Task: estimate the r2SCAN meta-GGA result for cubic LaAg₅ (space group F4̄3m).
Answer: bulk resistivity at room temperature 39.6 μΩ·cm

Task: estimate the r2SCAN meta-GGA result for RhPd3 (space group I4/mmm) (on the lattice of RhCu3).
Answer: bulk resistivity at room temperature 7.2 μΩ·cm

Task: estimate the GGA-PBEsol result for hexagonal HfTiNS (space group P6₃mc).
Answer: bulk resistivity at room temperature 20.8 μΩ·cm

Task: estimate the GGA-PBEsol result for trigonal YSc₃C₂Se₂ (space group P3m1) (remark: doubtful).
Answer: bulk resistivity at room temperature 70.1 μΩ·cm

Q: What does r2SCAN meta-GGA give for Ti2PdN (space group R-3m)?
A: The bulk resistivity at room temperature is 23.1 μΩ·cm.

Q: What does GGA-PBEsol give for Sc2PdCuAl4 (space group Amm2)?
A: The bulk resistivity at room temperature is 25.1 μΩ·cm.

Q: What does r2SCAN meta-GGA give for trigonal Ta₂CO (space group P3m1) (fixed Ta₂CN cell)?
A: The bulk resistivity at room temperature is 46.2 μΩ·cm.

Q: What does r2SCAN meta-GGA give for hexagonal ZrCuGa (space group P6̄m2)?
A: The bulk resistivity at room temperature is 30.2 μΩ·cm.

Task: estimate the GGA-PBEsol result for tetragonal ZrPd₂Cu (space group I4/mmm).
Answer: bulk resistivity at room temperature 10.2 μΩ·cm

Q: What does GGA-PBEsol give for orthorhombic TaW (space group Pmm2)?
A: The bulk resistivity at room temperature is 66.4 μΩ·cm.

Task: estimate the GGA-PBEsol result for Zn2Al3 (space group R-3m).
Answer: bulk resistivity at room temperature 4.9 μΩ·cm

Task: estimate the r2SCAN meta-GGA result for In2AlP3 (space group P-3m1).
Answer: bulk resistivity at room temperature 71.0 μΩ·cm